Computed values

| formula | system | functional | remark | result |
|---|---|---|---|---|
| orthorhombic Ir3Si4(100) on top of rhombohedral NaTmS2(10-11) | - | r²SCAN+rVV10 with HSE06 band edges | this method failed a lab check: a barrier's change between two metals on one substrate; 4f levels left out | electron barrier 0.71 eV; hole barrier 2.45 eV |
| Pt3Si on CdSe(000-1) | - | r²SCAN with HSE06 band edges | this method failed its lab check | electron barrier 0.31 eV; hole barrier 1.10 eV |
| ZrOs2 contact on SiGe(110) | - | r²SCAN with HSE06 band edges | this method failed its lab check | electron barrier 0.47 eV; hole barrier 0.57 eV |
| hexagonal WN(10-12) on top of orthorhombic BaTiO3(100) | - | r²SCAN+rVV10 with HSE06 band edges | this method failed a lab check: a barrier's change between two metals on one substrate | electron barrier 0.42 eV; hole barrier 3.10 eV |
| orthorhombic Pt2Ge3(100) on top of orthorhombic CaBr2(100) | - | r²SCAN+rVV10 with HSE06 band edges | this method failed a lab check: a barrier's change between two metals on one substrate | electron barrier 2.95 eV; hole barrier 2.94 eV |
| YGa on SiGe(001) | - | r²SCAN with HSE06 band edges | this method failed its lab check | electron barrier 0.49 eV; hole barrier 0.55 eV |
| Au(111) in contact with BaO(110) | - | r²SCAN+rVV10 with HSE06 band edges | - | electron barrier 1.72 eV |
| monolayer SnSe on Nb(110) | - | r²SCAN+rVV10 with HSE06 band edges | the sheet didn't stay whole; this method failed a lab check: a barrier's change between two contacts, against spectra | electron barrier 0.792 eV; hole barrier 0.753 eV |
| orthorhombic Cr3C2(100) on top of hexagonal MoSe2(0001) | - | r²SCAN+rVV10 with HSE06 band edges | this method failed a lab check: a barrier's change between two metals on one substrate | electron barrier 0.59 eV; hole barrier 0.82 eV |
| NbNi3 on O-terminated diamond(001) | - | r²SCAN with HSE06 band edges | this method failed its lab check | electron barrier 3.00 eV; hole barrier 2.30 eV |
| hexagonal Ti5Si3(0001) on top of hexagonal MoTe2(0001) | - | r²SCAN+rVV10 with HSE06 band edges | this method failed a lab check: a barrier's change between two metals on one substrate | electron barrier 0.53 eV; hole barrier 0.68 eV |
| tetragonal CuAl2(110) on top of hexagonal LaSeF(0001) | - | r²SCAN+rVV10 with HSE06 band edges | this method failed a lab check: a barrier's change between two metals on one substrate | electron barrier -0.09 eV; hole barrier 2.53 eV |
| TaNi2Ga contact on AlGaN2(0001) | - | r²SCAN with HSE06 band edges | this method failed its lab check | electron barrier 1.33 eV; hole barrier 2.85 eV |
| NbB contact on AlGaN2(000-1) | - | r²SCAN with HSE06 band edges | this method failed its lab check | electron barrier 0.92 eV; hole barrier 3.27 eV |
| W(110) in contact with diamond-structured C(111) | - | r²SCAN+rVV10 with HSE06 band edges | - | electron barrier 4.16 eV |
| Fm-3m LaTe(100) on P-3m1 HfS2(0001) | - | r²SCAN+rVV10 with HSE06 band edges | this method failed a lab check: a barrier's change between two metals on one substrate | electron barrier 0.24 eV; hole barrier 1.61 eV |
| Pm-3m ScAl3(111) on R-3m MgAl2Se4(0001) | - | r²SCAN+rVV10 with HSE06 band edges | this method failed a lab check: a barrier's change between two metals on one substrate | electron barrier 0.54 eV; hole barrier 1.42 eV |
| Pb(001) in contact with brookite-structured TiO2(001) | - | r²SCAN+rVV10 with HSE06 band edges | - | electron barrier 0.49 eV |
| Pt contact on N-terminated diamond(111) | - | r²SCAN with HSE06 band edges | this method failed its lab check | electron barrier 2.03 eV; hole barrier 3.27 eV |
| Ba on F-terminated diamond(001) | - | r²SCAN with HSE06 band edges | this method failed its lab check | electron barrier 0.28 eV; hole barrier 5.01 eV |
| Ir(111) on SiO2(0001) (quartz structure) | - | r²SCAN+rVV10 with HSE06 band edges | - | electron barrier 3.43 eV |
| GaN with a La0.8Ti0.2O1.6 overlayer | - | r²SCAN with hybrid band edges | a learned potential made the glass; this method failed a lab check: barrier for electrons | electron barrier 1.835 eV |
| β-Mo2N(101) on top of tetragonal Zr3GeO8(101) | - | r²SCAN+rVV10 with HSE06 band edges | this method failed a lab check: a barrier's change between two metals on one substrate | electron barrier 1.91 eV; hole barrier 3.80 eV |
| Hf3Rh5 contact on GaN(10-10) | - | r²SCAN with HSE06 band edges | this method failed its lab check | electron barrier 0.75 eV; hole barrier 2.40 eV |
| monoclinic CuAl(001) on top of trigonal HfSe2(0001) | - | r²SCAN+rVV10 with HSE06 band edges | this method failed a lab check: a barrier's change between two metals on one substrate | electron barrier 0.18 eV; hole barrier 0.82 eV |
| Ru2Si contact on Si(111), with Sn segregation | - | r²SCAN with HSE06 band edges | this method failed its lab check | electron barrier 0.60 eV; hole barrier 0.52 eV |
| ScIr contact on Ge(001) | - | r²SCAN with HSE06 band edges | this method failed its lab check | electron barrier 0.25 eV; hole barrier 0.40 eV |
| B substituting for Si at the Ag(111)/Si(111) interface | 1.95×10¹⁴ per cm² | HSE06 | a nearly equal site gives another shift; an idealized interface; the same calculation in r2SCAN failed its lab check | electron barrier 0.81 eV; hole barrier 0.34 eV |
| P4/mbm Hf3Si2(110) on Pbcm PbO(100) | - | r²SCAN+rVV10 with HSE06 band edges | this method failed a lab check: a barrier's change between two metals on one substrate | electron barrier 0.84 eV; hole barrier 2.06 eV |
| HfRh on GaP(001) | - | r²SCAN with HSE06 band edges | this method failed its lab check | electron barrier 0.94 eV; hole barrier 1.30 eV |
| Zr5Ge3 contact on ZnTe(001) | - | r²SCAN with HSE06 band edges | this method failed its lab check | electron barrier 1.48 eV; hole barrier 0.48 eV |
| Nb5Si3 contact on AlN(10-10) | - | r²SCAN with HSE06 band edges | this method failed its lab check | electron barrier 2.54 eV; hole barrier 3.06 eV |